{"compound": "Sc5As4Te", "space_group": "Immm, no. 71", "method": "DFT (r2SCAN)", "elongation of the equilibrium shape": 1.11, "flatness of the equilibrium shape": 1.02, "share of the equilibrium shape on its main form of face [%]": 53, "mean surface energy of the equilibrium shape [J/m²]": 0.639, "formation energy of a 5 nm particle [eV per atom]": -1.428, "sphericity of the equilibrium shape": 0.83}
{"compound": "IrFe4 (231)", "space_group": "I4/m, no. 87", "method": "DFT (r2SCAN)", "surface energy [J/m2]": 2.69}
{"compound": "Fe2YSi2 (001)", "space_group": "I4/mmm, no. 139", "system": "slab: large", "method": "learned potential, on a structure that it relaxed and DFT didn't", "adsorption energy of F by a learned potential, on a structure that it relaxed and DFT didn't [eV]": -2.107}
{"compound": "Co3Sn4", "space_group": "C2/m", "method": "DFT (r2SCAN)", "computed band gap [eV]": 0.00}